[r²SCAN on HSE06 geometries] HfO2 (hafnia) (space group No. 29), complex of an O vacancy and Al substituting for Hf, charge 0, spin 1/2, on the O site with 4 Hf at a mean 2.18 Å, about C1 symmetry, nucleus: O with 3 Hf at 2.04 to 2.15 Å, 5.09 Å from the atom with the most spin (remark: the electron may be partly the host's own; in a test radical the isotropic part was over 25% off the all-electron value): isotropic ¹⁷O hyperfine coupling a = -10.8 MHz, axial ¹⁷O hyperfine coupling b (A∥ = a + 2b) = -1.91 MHz
[HSE] beta-gallium(III) oxide, complex of N substituting for O and Li substituting for Ga, charge +1, spin 1, on the Ga site with 4 O at a mean 1.84 Å and the O site with 3 Ga at a mean 1.91 Å, about C1 symmetry, nucleus: O with 3 Ga at 1.80 to 1.95 Å, 2.67 Å from the atom with the most spin: isotropic ¹⁷O hyperfine coupling a = -1.12 MHz, axial ¹⁷O hyperfine coupling b (A∥ = a + 2b) = -2.56 MHz, quadrupole coupling eQVzz/h of ¹⁷O = 5.23 MHz, field-gradient asymmetry η = 0.59, net spin on the atom (in its Voronoi cell) = 0.026 electrons, net p spin on the atom (in its PAW sphere) = 0.021 electrons
[HSE] α-aluminum oxide (space group No. 167), complex of Ga substituting for Al and C substituting for O, charge 0, spin 1, about C1 symmetry, nucleus: O with 4 Al at 1.85 to 2.05 Å, 2.59 Å from the atom with the most spin: isotropic ¹⁷O hyperfine coupling a = -12.9 MHz, axial ¹⁷O hyperfine coupling b (A∥ = a + 2b) = -4.50 MHz, quadrupole coupling eQVzz/h of ¹⁷O = 2.31 MHz, field-gradient asymmetry η = 0.42, net spin on the atom (in its Voronoi cell) = 0.052 electrons, net s spin on the atom (in its PAW sphere) = 0.003 electrons
[HSE] hafnon (hafnium orthosilicate), complex of a Hf vacancy and a Si-on-Hf antisite, charge -1, spin 1/2, about C1 symmetry, nucleus: O with 1 Si at 1.70 Å and 1 Hf at 2.36 Å, with the most spin: isotropic ¹⁷O hyperfine coupling a = -40.9 MHz, axial ¹⁷O hyperfine coupling b (A∥ = a + 2b) = -130 MHz, quadrupole coupling eQVzz/h of ¹⁷O = -14.7 MHz, field-gradient asymmetry η = 0.36, net spin on the atom (in its Voronoi cell) = 0.883 electrons, net s spin on the atom (in its PAW sphere) = 0.011 electrons
[HSE] monoclinic ZrO2 (space group P21/c), Mg on Zr's site next to Nb on Zr's site, charge -2, spin 1/2, about C1 symmetry, nucleus: O with 3 Zr at 2.13 to 2.27 Å and 1 Nb at 2.19 Å, 2.19 Å from the atom with the most spin: isotropic ¹⁷O hyperfine coupling a = 0.82 MHz, axial ¹⁷O hyperfine coupling b (A∥ = a + 2b) = -3.07 MHz, net spin on the atom (in its Voronoi cell) = 0.028 electrons, net p spin on the atom (in its PAW sphere) = 0.005 electrons
[HSE] HfZrO4 (HZO) (space group No. 7), complex of an O vacancy and W substituting for Hf, polar orthorhombic phase, Hf and Zr in alternate (001) planes, charge -1, spin 1/2, on the O site with 1 Hf and 2 Zr at a mean 2.11 Å, about C1 symmetry, nucleus: O with 2 Zr at 2.02 to 2.19 Å and 1 Hf at 2.11 Å, 3.56 Å from the atom with the most spin (remark: this charge is never the stable one; the ground state is unsure): isotropic ¹⁷O hyperfine coupling a = -4.31 MHz, axial ¹⁷O hyperfine coupling b (A∥ = a + 2b) = -1.57 MHz, quadrupole coupling eQVzz/h of ¹⁷O = 1.38 MHz, field-gradient asymmetry η = 0.60, net spin on the atom (in its Voronoi cell) = 0.015 electrons, net s spin on the atom (in its PAW sphere) = 0.001 electrons
[DD-PBE0 on HSE06 geometries] MgO (space group Fm-3m), Li on Mg's site next to a vacancy of Mg, charge -1, spin 1, about C2v symmetry, nucleus: O with 5 Mg at 1.99 to 2.06 Å, 3.04 Å from the atom with the most spin, mean of 2 alike: isotropic ¹⁷O hyperfine coupling a = -0.97 MHz, axial ¹⁷O hyperfine coupling b (A∥ = a + 2b) = -1.39 MHz, quadrupole coupling eQVzz/h of ¹⁷O = 1.23 MHz, net spin on the atom (in its Voronoi cell) = 0.013 electrons
[r²SCAN on HSE06 geometries] α-quartz silicon dioxide, complex of Na in an interstitial position and Ge substituting for Si, charge 0, spin 1/2, about C1 symmetry, nucleus: O with 2 Si at 1.61 Å, 3.63 Å from the atom with the most spin (remark: this charge is never the stable one; in a test radical the isotropic part was over 25% off the all-electron value): isotropic ¹⁷O hyperfine coupling a = -8.65 MHz, axial ¹⁷O hyperfine coupling b (A∥ = a + 2b) = -1.07 MHz
[r²SCAN on HSE06 geometries] C-type yttria, complex of an O vacancy and Si substituting for Y, charge 0, spin 1/2, on the Y site with 6 O at a mean 2.28 Å, about C1 symmetry, nucleus: O with 4 Y at 2.24 to 2.31 Å, 3.48 Å from the atom with the most spin (remark: this charge is never the stable one; in a test radical the isotropic part was over 25% off the all-electron value): isotropic ¹⁷O hyperfine coupling a = -12.6 MHz, axial ¹⁷O hyperfine coupling b (A∥ = a + 2b) = -3.21 MHz